Task: estimate the DFT-r2SCAN result for Ni3MnTe4 (#164).
Answer: formation energy -0.23 eV atom⁻¹

Q: What does r2SCAN+rVV10 give for ScPd3(100) deposited on BaSnO3(100)?
A: The shortest nearest-neighbor distance across the interface is 2.28 Å and the interface dipole is 0.348 eV.

Task: estimate the r2SCAN+rVV10 with HSE06 band edges result for the AgCuS(110)/NaYS2(10-14) interface, coincidence cell 3.
Answer: valence-band edge of AgCuS above that of NaYS2 1.69 eV and conduction-band edge of AgCuS above that of NaYS2 -0.358 eV

Q: What does r2SCAN+rVV10 give for an Ag(111)/KBr(001) stack?
A: The separation between the metal and substrate slabs is 3.22 Å.

Q: What does r2SCAN+rVV10 give for Ag4SiO4(101) deposited on cubic C(111)?
A: The shortest nearest-neighbor distance across the interface is 1.39 Å.

Task: estimate the r2SCAN+rVV10 with HSE06 band edges result for the ZrSi2(021)/Bi2Se3O10(100) interface (remark: this method failed a lab check: a barrier's change between two metals on one substrate).
Answer: electron barrier height 1.10 eV and hole barrier height 3.59 eV

Q: What does r2SCAN+rVV10 with HSE06 band edges give for Fm-3m Al(110) on R-3m LaCuO2(11-20), fit 3 (remark: this method failed a lab check: a barrier's change between two metals on one substrate)?
A: The electron barrier height is 0.988 eV and the hole barrier height is 2.83 eV.

Task: estimate the r2SCAN+rVV10 result for In(101) deposited on Co2Al9(101), coincidence cell 2.
Answer: shortest nearest-neighbor distance across the interface 2.50 Å and contact potential difference Φ(In) − Φ(Co2Al9) -0.224 eV

Q: What does r2SCAN+rVV10 give for Ru5Si3(110) deposited on PtSi(101)?
A: The interface separation energy is 4.00 J m⁻², the shortest nearest-neighbor distance across the interface is 2.35 Å and the contact potential difference Φ(Ru5Si3) − Φ(PtSi) is -0.388 eV.

Task: estimate the r2SCAN+rVV10 result for rhombohedral LaAlO3(10-14) deposited on SiGe(110).
Answer: interface separation energy 2.06 J m⁻², shortest nearest-neighbor distance across the interface 1.74 Å and interface dipole -2.60 eV

Task: estimate the r2SCAN+rVV10 result for Al(110) deposited on Rb2O(110), coincidence cell 3.
Answer: shortest nearest-neighbor distance across the interface 1.74 Å and interface dipole 3.31 eV

Task: estimate the r2SCAN+rVV10 result for I41/a CaWO4(101) on Fm-3m KI(100).
Answer: interface separation energy 0.520 J m⁻², shortest nearest-neighbor distance across the interface 2.66 Å and interface dipole -0.623 eV

Task: estimate the r2SCAN+rVV10 result for tetragonal BaTiO3(110) deposited on BaAu2P4(001).
Answer: shortest nearest-neighbor distance across the interface 1.59 Å

Q: What does DFT-r2SCAN give for LaInO (#129)?
A: The B0 is 62 GPa.

Q: What does DFT-r2SCAN give for the (10-1) surface of YSc3O6 (P21/m)?
A: The surface formation energy is 1.49 J m⁻².

Task: estimate the r2SCAN+rVV10 with HSE06 band edges result for the rhombohedral GeTe(11-20)/PtS(101) interface.
Answer: valence-band edge of GeTe above that of PtS 0.735 eV and conduction-band edge of GeTe above that of PtS -0.126 eV